Computed values

[DFT (PBEsol)] IrNi₃Si₂ in No. 26, neutral iridium vacancy defect, 24-atom simulation cell, with respect to the elemental phases: formation energy = 1.40 eV
[hybrid DFT (HSE06)] InAl5Sb6 in Pm, neutral Sb vacancy (site 6 of 6), 48-atom cell, from the pure elements (remark: doubtful: it includes the strain energy of another functional's geometry): formation energy = 4.30 eV
[r2SCAN+rVV10] Sc₆MnAs₂ in No. 189, neutral hydrogen in an interstitial position, 27-atom simulation cell, with respect to the elemental phases: formation energy = -0.73 eV
[r2SCAN+SOC] ordered BaCu₂Sn₀.₅Ge₁.₅ in No. 115, neutral germanium vacancy defect (4-fold site), 30-atom simulation cell, with respect to the elemental phases (remark: doubtful: it includes the strain energy of another functional's geometry): formation energy = 0.77 eV
[SG4] LaIrRhSb₂ in No. 129, neutral antimony-on-rhodium antisite defect, 30-atom simulation cell, with respect to the elemental phases (remark: doubtful: it includes the strain energy of another functional's geometry): formation energy = 0.93 eV
[hybrid DFT (HSE06)] As2O3, neutral O vacancy (site 2 of 3) in a sheet, 20-atom cell, O-rich: formation energy = 3.02 eV
[PET-OMat-S (machine-learned potential)] Ba₂VS₄ in No. 11, neutral sulfur vacancy defect (site 2 of 3), 28-atom simulation cell, with respect to the elemental phases: formation energy = 3.29 eV
[SevenNet-0 (machine-learned potential)] Hf₄Ta₂Al₃C₃ in No. 15, neutral aluminum-on-tantalum antisite defect, 24-atom simulation cell, with respect to the elemental phases: formation energy = 1.53 eV
[DFT (PBEsol)] SrB₂PbO₆ in No. 148, neutral strontium vacancy defect, 40-atom simulation cell, with respect to the elemental phases: formation energy = 10.71 eV
[rVV10] Nb2Se3Te in P-6m2, neutral Te vacancy, 36-atom cell, from the pure elements: formation energy = 0.78 eV
[hybrid DFT (HSE06)] TiSi₂NbC₄ in No. 156, neutral titanium vacancy defect, 32-atom simulation cell, with respect to the elemental phases (remark: doubtful: it includes the strain energy of another functional's geometry): formation energy = 7.12 eV
[DFT-LDA] YScInN₃ in No. 5, neutral indium vacancy defect (site 2 of 2), 48-atom simulation cell, with respect to the elemental phases (remark: doubtful: it includes the strain energy of another functional's geometry): formation energy = 4.89 eV